1. zinc-blende indium monoantimonide (110), film 9.4 angstroms in thickness: MACE-MPA-0+D3(BJ) (machine-learned potential) surface formation energy 0.57 J/m²